| crystal | symmetry | case | theory | remark | result |
|---|---|---|---|---|---|
| bare Cu(111) slab | - | N atom (bonded to 2 H and N, and to Cu of the surface; one of 2 alike) of intact adsorbed N2H4, adsorbed at a surface density of 1.14 × 10¹⁴ per cm² | r2SCAN on r2SCAN+rVV10 geometries | - | atoms-in-molecules (AIM) charge on N in the ground state -0.81 e; Q$_{Bader}$ of N (final state, incl. core-hole charge) -0.99 e; extra electrons in the adsorbate's Bader volumes with the core hole relative to the ground state (overestimate of charge transfer) 0.59 |
| dissociation of adsorbed SiF$_2$ into SiF* and F* on Si-terminated TaSi$_2$(10$\bar{1}$2) | - | - | harmonic transition-state theory on optB88-vdW//rev-vdW-DF2 | the same calculation in rev-vdW-DF2 missed its lab check on barriers; the surface itself rearranges | 200 °C forward rate constant, log10(k/s⁻¹) 7.1; 300 °C forward rate constant, log10(k/s⁻¹) 7.9; 400 °C forward rate constant, log10(k/s⁻¹) 8.5; log10 of the reverse reaction rate per site in s⁻¹ at unit coverages and 300 °C 7.8; log10 of the probability of reaction per surface impingement from the gas at 300 °C 0.0 |
| gaseous TiBr2⁺ | - | doublet, cation of: titanium dibromide | ωB97X-D3(BJ) | - | Hirshfeld charge on Ti 0.88 e; Hirshfeld net atomic charge on each bromine 0.06 e; Ti Hirshfeld spin population 1.04; Hirshfeld spin on each Br -0.02 |
| an isolated pair of neutral Na and Ta atoms | - | lowest electronic state found, relative to the separate atoms | scalar-relativistic r2SCAN | not checked against measurements; lacks spin-orbit coupling, which matters here | potential energy of interaction with the atoms 0.9 Å apart 140.3 eV; potential energy of interaction with the atoms 1 Å apart 92.66 eV; potential energy of interaction with the atoms 1.1 Å apart 62.28 eV; potential energy of interaction with the atoms 1.2 Å apart 41.04 eV; potential energy of interaction with the atoms 1.3 Å apart 26.98 eV; potential energy of interaction with the atoms 1.4 Å apart 17.88 eV |
| cyclo[CH$_2$CH$_2$CH$_2$CH$_2$CH$_2$CH$_2$]* on Mo(111) | - | - | detailed balance with unit sticking on rev-vdW-DF2 | this method missed its lab check on binding energies | log10 of the rate constant for desorption in s⁻¹ at 200 °C 9.1; log10 of the rate constant for desorption in s⁻¹ at 300 °C 10.1; log10 of the rate constant for desorption in s⁻¹ at 400 °C 10.8 |
| amorphous In-Ga-Zn oxide (In:Ga:Zn = 10:1:1) | - | O atom (bonded to 3 In and 1 Ga at 1.84 to 2.33 Å), defect-free, quenched sample 1 | r2SCAN meta-GGA | such values missed their lab check; a learned potential made the glass | C_Q(¹⁷O) 2.44 MHz; quadrupole asymmetry parameter η 0.30 |
| gaseous Ru(PhEt) | - | name: (ethylbenzene)ruthenium | binary-encounter-Bethe (BEB) theory on Hartree-Fock orbitals with an ωB97M-V threshold | not checked against measurements; Hartree-Fock's electronic state may differ from DFT's | σ$_{max}$ (total electron-impact ionization) 25.4 Å²; peak position of the electron-impact ionization cross section 72 eV |
| AlMe3 adsorbed on β-Si3N4(0001) with 6.0 F and 6.0 NH per nm² | - | coverage 0.67 per nm², intact | r2SCAN+rVV10 | at best metastable, as a reacted form is lower in r2SCAN+rVV10 | Q$_{Bader}$(adsorbate), net 0.05 e; adsorption-induced vacuum level shift 0.34 eV |
| tetragonal (P42/nmc) HfO2 with Sc on 18.8% of the cation sites and compensating vacancies on 4.69% of the O sites | - | stress-free, one quasi-random Hf26Sc6O61 cell | r2SCAN+rVV10 | not checked against measurements; the tetragonal cell is distorted, and is tetragonal only on average; nearer to cubic than to tetragonal | K$_{VRH}$ 217 GPa; shear modulus (Voigt–Reuss–Hill average) 94 GPa |
| the reaction Al(CH3CH(CH2)CH3)(CH3)* → Al(CH3)* + CH3CH(CH2)CH3* on Al-terminated γ-TiAl(110) | - | - | RPBE//rev-vdW-DF2 | no saddle, as the path falls straight to the products | barrier along the proposed path, relative to the adsorbed reactant 0.07 eV |
| 2H-MoS2 | P63/mmc | Sn on Mo's site | r2SCAN+rVV10 | - | nearest-neighbour Sn–S distance, charge state -1 2.50 Å; magnitude of the Sn displacement from its lattice site for defect charge -1 0.06 Å; nearest-neighbour Sn–S distance, charge state -2 2.50 Å; magnitude of the Sn displacement from its lattice site for defect charge -2 0.03 Å |
| layered hexagonal AlN alloyed with Gd (16.7% of the cation sublattice), flat layers imposed | - | epitaxial constraint: wurtzite-phase (0001), biaxial strain +1%, single quasirandom configuration, Al$_{40}$Gd$_8$N$_{48}$ | r2SCAN meta-GGA | not checked against measurements | energy relative to the wurtzite film 371.3 meV per formula unit |